- silicon ditelluride (Ibam, #72): r2SCAN formation energy -0.08 eV/atom
- zirconium carbide (Zr<sub>4</sub>C<sub>3</sub>) (C2/m, #12): r2SCAN volume 14.9 Å³/atom
- gallium aluminum antimonide (Ga<sub>4</sub>Al<sub>5</sub>Sb<sub>9</sub>) (I-4m2, #119), (332) slab: r2SCAN+rVV10 surface energy 0.73 J/m2
- ordered Hf<sub>0.875</sub>Zr<sub>0.125</sub>O<sub>2</sub> (P-1, #2): r2SCAN magnetic moment 0.00 μB/atom